Calculated properties

At the r²SCAN+rVV10 level, the (010) surface of K₆MnZrTiO₄F₈ (C2/m) shows a surface energy of 0.26 J/m2. According to DFT-r2SCAN, the (152) surface of Mg₂CdGa₂Sb₂Se₃ (Imm2) has a surface energy of 0.49 J/m2. At the DFT-PBEsol level, the (103) surface of Li₂In₃Ge₃ (I4̄m2) shows a surface energy of 0.64 J/m2. At the DFT-r2SCAN level, the (001) surface of La₂TaNbO₂N₄ (P1) shows a surface energy of 1.46 J/m2. According to r²SCAN+rVV10, the (203̄) surface of PdSiSe₃ (C2/m) has a surface energy of 0.18 J/m2. According to DFT-r2SCAN, the (001) surface of CuGaAl₄Se₈ (P4̄2m) has a surface energy of 0.24 J/m2. At the r²SCAN+rVV10 level, the (100) surface of BaAg₂GeTe₄ (I222) shows a surface energy of 0.35 J/m2. According to DFT-r2SCAN, the (010) surface of Bi₈Zr₃Ti₅O₂₈ (P1) has a surface energy of 0.76 J/m2.